DFT results

1. a Ge dangling bond (backed by two O and one Ge) near the interface of GeO2 on Ge(001) (model 2), 1.1 Å into the amorphous GeO2 from interface 1, total charge 0, reaction: Ge-H + H2O → Ge-OH + H2: HISS (remark: one path at one site in one model; an end point may not be fully relaxed; more than one step, with one saddle converged; not checked against measurements) forward activation energy 1.55 eV
2. Ge dangling bond with mixed back-bonding (two Si, one Ge) near SiO2-covered relaxed Si0.25Ge0.75(001), 0.9 Å into the Si0.25Ge0.75 from interface 1, total charge -1, reaction: Ge-H + H in a bond of the channel → bare Ge + H2: HSE06 (remark: one path at one site in one model; the bonds that change differ from those named; this method missed its lab check) forward activation energy 0.45 eV, reverse energy barrier 0.86 eV, reaction energy (negative = exothermic) -0.41 eV